Computed values

crystal, space group, case, method, remark, result
CoFeVTi(110), "F-43m, no. 216", 4.1 Å film, PBEsol+SOC, doubtful, work function 4.35 eV
Ti2Hf2C3N(11-20), "R-3m, no. 166", 7.9 Å film, MACE-MPA-0 (machine-learned potential), -, surface energy 2.94 J/m²
Co4IrFe(110), "Pmmm, no. 47", 8.2 Å film, DFT-PBEsol, not the ground state, density of states within about 0.2 eV of the Fermi level 1.276 states/eV per atom; spin polarisation near the Fermi level -23.54 %; largest spin moment on one atom 2.740 μB
AgRbC2(110), "P4/mmm, no. 123", 9.5 Å film, HISS, doubtful: it includes the strain energy of another functional's geometry, surface energy 0.14 J/m²